Simulation summary

* Br<sub>4</sub>NaSb (space group P2/c, No. 13): r2SCAN+rVV10 formation energy -1.02 eV per atom
* TlHP2O7 (space group P21/c): r2SCAN+rVV10 density 4.29 g/cm³, energy above competing phases 33 meV/atom, cohesive energy 4.72 eV/atom
* AlBV (space group Cmcm, No. 63): r2SCAN meta-GGA density 4.54 g/cm³, energy above competing phases 41 meV/atom, cohesive energy 5.39 eV/atom, states at Fermi level 0.52 per eV per atom
* ordered CdTe<sub>0.25</sub>S<sub>0.75</sub> (space group P-43m, No. 215): r2SCAN+rVV10 shear modulus 15 GPa, Young's modulus 41 GPa
* AgNbO<sub>3</sub> (space group Cmcm, No. 63): r2SCAN+rVV10 density 6.89 g/cm³, energy above competing phases 8 meV/atom, cohesive energy 5.81 eV/atom [experimental value: AgNbO3 (phase not stated): density = 6.8 g/cm³ (theoretical (X-ray) density)]
* Dy<sub>2</sub>InTe (space group Cmcm, No. 63): r2SCAN meta-GGA energy of the cheapest swap of two unlike atoms 0.99 eV
* YTc2 (space group P63/mmc), (10-10) surface: r2SCAN+rVV10 work function 3.22 eV
* YCrO4F (space group C2/m): r2SCAN meta-GGA net magnetic moment 0.00 μB per atom
* TiV3C (space group Pnma), interstitial Br: r2SCAN meta-GGA (remark: in a cell of 40 atoms, with one C atom pushed out of its site) binding energy of one added Br atom -1.77 eV, volume that one added Br atom takes up 17.5 Å³
* ilmenite-type LiO<sub>3</sub>Ta: r2SCAN+U net magnetic moment 0.00 μB per atom
* IrSiV<sub>6</sub> (space group F4<sub>1</sub>32, No. 210), (211)-oriented surface: r2SCAN meta-GGA work function 4.18 eV
* K2Cd2O3 (space group P21/c), (10-2) surface: r2SCAN meta-GGA ionization potential 3.52 eV